Calculated properties

Compound & Space group & Method & Remark & Magnetic moment [μB/atom] \\
\hline
Ca2ZrTeO6 & P2_1, #4 & r2SCAN meta-GGA & - & 0.00 \\
NbSeI & R3m, #160 & r2SCAN+D4 & the magnetic order is undecided & 0.17 \\
MnTeO3 & R3c & r2SCAN+rVV10 & - & 0.00 \\
PdVO3(SO4) & P2_1, #4 & r2SCAN+rVV10 & - & 0.00 \\
Ra2BiTaO6 & P4/mmm, #123 & HSE06 hybrid DFT & - & 0.00 \\
Cs2Zn3Si2Se8 & C2, #5 & r2SCAN+rVV10 & - & 0.00 \\
La3Pd3GeP2 & P6_3/mmc, #194 & r2SCAN meta-GGA & - & 0.00 \\
TbIrGe & Pnma, #62 & DFT (PBE) & 4f moments left out & 0.00 \\
Np4Se7S3 & Pm, #6 & r2SCAN+rVV10 & - & 1.00 \\
EuMg(CO3)2 & Pmc21 & r2SCAN meta-GGA & the magnetic order is undecided & 0.70 \\
Y3Cu3O7 & Cm, #8 & r2SCAN meta-GGA & the magnetic order is undecided & 0.00 \\
LaRh & Fm-3m & r2SCAN meta-GGA & - & 0.00 \\
Gd4C2OF2 & P-3m1, #164 & r2SCAN+rVV10 & - & 3.11 \\
BeClF & I-4 & r2SCAN meta-GGA & - & 0.00 \\
SrMnAs & P6_3/mmc, #194 & r2SCAN meta-GGA & - & 0.00 \\
CaBiO2Br & P2_1/m, #11 & HSEsol & - & 0.00 \\